| crystal | symmetry | case | method | remark | result |
|---|---|---|---|---|---|
| Pt4Ag | No. 87 | (110) facet, 13.3 Å film | DFT-PBEsol | - | D(E) averaged from about 0.2 eV below to about 0.2 eV above E_F 1.436 states/eV per atom |
| Nb9Mo7 | No. 221 | tungsten incorporated on the niobium sublattice (W_{Nb}) (next to 8 Nb), 1 in 18 | r2SCAN+SOC | - | D(E) averaged from about 0.4 eV below to about 0.4 eV above E_F 0.686 states/eV per atom |
| Sr₂SnO₄ | Cmce | Re incorporated on the Sn sublattice, sublattice concentration 1/4 | DFT-HSE06 | doubtful: two programs disagree under PBEsol | largest atomic spin magnetic moment 1.720 μ_B |
| Ba5Zn4Ga | No. 123 | (110) facet, 5.6 Å film | DFT-r2SCAN | doubtful | D(E) averaged from about 0.2 eV below to about 0.2 eV above E_F 0.899 states/eV per atom |